According to PBE+D3(BJ), monoclinic InSe (C2/m) has a conduction-band effective mass of 0.22 mₑ. When InSe (phase not stated) is measured, the electron mass is 0.143 m_e. According to DFT (PBE), ordered TiSi0.5Ge0.5N2O (P1, no. 1) (+1% biaxial strain in the (001) plane) (remark: doubtful) has a conduction-band effective mass of 2.85 mₑ. According to DFT-LDA, ordered Hf0.25Zr0.75O2 (Pm, no. 6) (+2.4% biaxial strain in the (001) plane, other dimensions held) (remark: doubtful) has a conduction-band effective mass of 1.51 mₑ. At the PBE+D3 level, BaPbSn2O6 (I-42m, no. 121) shows a conduction-band effective mass of 0.56 mₑ. At the DFT (PBE) level, La2PbS4 (I-42d, no. 122) (-1.5% uniaxial strain along [110]) (remark: doubtful) shows a conduction-band effective mass of 0.54 mₑ. According to RPBE, Y3Sc2InN6 (Cm, no. 8) (+3% shear strain between [100] and [010]) (remark: doubtful) has a conduction-band effective mass of 0.34 mₑ. According to DFT (PBE), BaAg2SnS4 (I222, no. 23) (+2.25% shear strain between [100] and [010]) has a conduction-band effective mass of 0.33 mₑ. According to optB88-vdW, ordered MoS1.75Se0.25 (P3m1, no. 156) (-0.5% biaxial strain in the (0001) plane) has a conduction-band effective mass of 0.62 mₑ.